Calculated properties

- bixbyite In2O3 (Ia-3, No. 206), hydrogen interstitial adjacent to a carbon dopant on an oxygen site, charge 0, spin 1/2, about C1 symmetry, nucleus: H with 1 C at 1.10 Å, part of the defect, 1.1 Å from the atom with the most spin: r2SCAN on HSE06 geometries (remark: this charge is never the stable one) ¹H Fermi contact coupling -38.8 MHz, ¹H dipolar hyperfine coupling T (A∥ = a_iso + 2T) -15.9 MHz, Voronoi spin population of the atom 0.060 electrons
- zircon-type ZrSiO4, hydrogen interstitial adjacent to an aluminum dopant on a silicon site, charge -1, spin 1/2, about C1 symmetry, nucleus: H with 1 O at 0.98 Å and 1 Zr at 2.49 Å, part of the defect, 2.49 Å from the atom with the most spin: HSE06 (remark: this charge is never the stable one) ¹H Fermi contact coupling 12.2 MHz, ¹H dipolar hyperfine coupling T (A∥ = a_iso + 2T) 4.75 MHz, Voronoi spin population of the atom 0.020 electrons, local s-channel spin population (PAW-sphere projection) 0.003 electrons, integrated p spin density inside the atomic PAW sphere 0.001 electrons
- monoclinic HfO2 (P21/c), Ba on Hf's site next to interstitial H, charge 0, spin 1/2, about C1 symmetry, nucleus: H with 1 O at 0.97 Å, 1 Hf at 2.37 Å and 1 Ba at 2.95 Å, part of the defect, 5.6 Å from the atom with the most spin: DD-PBE0 on HSE06 geometries (remark: this charge is never the stable one) ¹H Fermi contact coupling 0.01 MHz, ¹H dipolar hyperfine coupling T (A∥ = a_iso + 2T) 0.72 MHz, Voronoi spin population of the atom 0.000 electrons
- ZrHfO4 (Pc, No. 7), hydrogen interstitial adjacent to an yttrium dopant on a hafnium site, polar orthorhombic phase, Hf and Zr in alternate (001) planes, charge +1, spin 1/2, about C1 symmetry, nucleus: H with 1 O at 0.97 Å, 1 Hf at 2.42 Å, 1 Zr at 2.42 Å and 1 Y at 2.74 Å, part of the defect, 2.97 Å from the atom with the most spin: r2SCAN on HSE06 geometries ¹H Fermi contact coupling -0.09 MHz, ¹H dipolar hyperfine coupling T (A∥ = a_iso + 2T) 2.28 MHz, Voronoi spin population of the atom -0.001 electrons
- α-Al2O3 (R-3c), Ca on Al's site next to interstitial H, charge +2, spin 1, about C1 symmetry, nucleus: H with 1 O at 0.99 Å, part of the defect, 6.44 Å from the atom with the most spin: HSE06 ¹H Fermi contact coupling 0.14 MHz, ¹H dipolar hyperfine coupling T (A∥ = a_iso + 2T) 0.47 MHz, Voronoi spin population of the atom 0.000 electrons
- B1 MgO, hydrogen interstitial adjacent to a titanium dopant on a magnesium site, charge 0, spin 1/2, about Cs symmetry, nucleus: H with 1 Ti at 1.62 Å and 3 Mg at 1.84 to 1.88 Å, part of the defect, 1.62 Å from the atom with the most spin: r2SCAN on HSE06 geometries ¹H Fermi contact coupling -66.7 MHz, ¹H dipolar hyperfine coupling T (A∥ = a_iso + 2T) 14.8 MHz, Voronoi spin population of the atom 0.006 electrons
- cubic Y2O3 (Ia-3), Al on Y's site next to interstitial H, charge 0, spin 1/2, on the Y site with 6 O at a mean 2.28 Å, about C1 symmetry, nucleus: H with 1 O at 1.90 Å and 4 Y at 2.27 to 2.70 Å, part of the defect and with the most spin: PBEsol on HSE06 geometries (remark: this charge is never the stable one) ¹H Fermi contact coupling 817 MHz, ¹H dipolar hyperfine coupling T (A∥ = a_iso + 2T) -1.59 MHz, Voronoi spin population of the atom 0.487 electrons
- rutile SnO2 (P42/mnm), Ga on Sn's site next to interstitial H, charge +1, spin 1/2, about C1 symmetry, nucleus: H with 1 O at 0.98 Å, part of the defect, 2.45 Å from the atom with the most spin: DD-PBE0 on HSE06 geometries ¹H Fermi contact coupling 0.23 MHz, ¹H dipolar hyperfine coupling T (A∥ = a_iso + 2T) 4.85 MHz, Voronoi spin population of the atom 0.002 electrons
- w-AlN, hydrogen interstitial adjacent to a germanium dopant on an aluminum site, charge +1, spin 1/2, about Cs symmetry, nucleus: H with 3 Al at 1.93 to 1.99 Å and 3 N at 2.10 to 2.16 Å, part of the defect and with the most spin: DD-PBE0 on HSE06 geometries (remark: this charge is never the stable one) ¹H Fermi contact coupling 1169 MHz, ¹H dipolar hyperfine coupling T (A∥ = a_iso + 2T) -0.81 MHz, Voronoi spin population of the atom 0.544 electrons